First-principles data

methylated amorphous SiO2 (a model of SiOCH), with 2.8 Si-CH3 and 1.4 OH per nm², reaction O-H* + Ru(EtCp)2 → O-Ru(EtCp)* + EtCpH (Ru(EtCp)2 = bis(ethylcyclopentadienyl)ruthenium) at a full inhibitor layer of 1,3-diisopropylimidazol-2-ylidene (bound by IiPr + H* → C9H17N2*; 0.7 per nm²), 1.45 nm² cell, gas at 10 Pa | transition-state theory on HSE06-D3(BJ)//r²SCAN+rVV10 (remark: not checked against measurements; one patch of a glass that a learned potential made; the slab may have a lower form; with estimated vibrations) | Arrhenius activation energy E_a with the adsorbed state as initial state, T = 250 °C 2.99 eV | log10 of the rate constant from the adsorbed state in s⁻¹ at 250 °C -15.6 | log10 of the back-reaction rate constant in s⁻¹ at 250 °C 8.6 | −k_B d ln k_des/d(1/T) of the gaseous product at 250 °C 1.08 eV | lg(k_des/s⁻¹) for gaseous product desorption, T = 250 °C 8.8 | decadic logarithm of the reaction probability per incident molecule at 250 °C -26.5
gas-phase ion-pair formation e⁻ + Et2S2 → CH3CHSSCH2CH3⁺ + H⁻ + e⁻, parent molecule: diethyl disulfide | ωB97M-V//ωB97X-D3(BJ) (remark: not checked against measurements) | thermochemical onset at 0 K 9.65 eV